Simulation summary

Q: What does HSE06+BSE give for B2 CaO?
A: The n_BSE(589 nm) is 2.215.
In the lab, CaO (cubic, Fm-3m) shows a refractive index of 1.838 (at 589 nm, 298 K).

Q: What does G0W0+BSE give for Mg7CaO8 in P3m1, trigonal?
A: The n_BSE(589 nm) is 1.691.

Q: What does HSE06+BSE give for Y2LuLaO6 in Pm, monoclinic (+1% uniaxial strain parallel to [100])?
A: The n_BSE(589 nm) is 2.146.

Task: estimate the HSE06+BSE result for Ga2CaO4 in Fd-3m, cubic.
Answer: n_BSE(589 nm) 1.954
Experimentally, Ga2CaO4 (phase not stated) has a refractive index of 1.751 (at 589 nm, least principal value).

Task: estimate the HSE06+BSE result for Ga2MgO4 in Cmcm, orthorhombic (at the lattice parameters of MgAl2O4).
Answer: n_BSE(589 nm) 1.901
In experiments on unstrained Ga2MgO4 (spinel, Fd-3m), the refractive index is 2 (single crystal, at 300 nm, ellipsometry).

Q: What does HSE06+BSE give for GaLiO2 in I-42d, tetragonal?
A: The n_BSE(589 nm) is 1.904.
As measured, GaLiO2 (Pna21) has a refractive index of 1.7791 (single crystal, at 500 nm, greatest principal value).

Task: estimate the HSE06+BSE result for ZnMg3O4 in Pm-3m, cubic ((001) in-plane biaxial strain of +1%).
Answer: n_BSE(589 nm) 1.875

Q: What does HSE06+BSE give for Hf2CdMgO6 in Amm2, orthorhombic?
A: The n_BSE(589 nm) is 2.185.